With GFN1-xTB (tight binding), we obtain for VTi2SiC4 (P3m1) (-1.5% uniaxial strain along [11-20]) a strain energy per atom of 1.354 meV per atom and a tension-positive uniaxial stress of -2.522 GPa.

Calculations on Mg2Al2S2Se3 (P-3m1) (-1.5% [1-100] uniaxial strain) with rVV10 yield a strain energy per atom of 1.385 meV per atom and a tension-positive uniaxial stress of -1.278 GPa.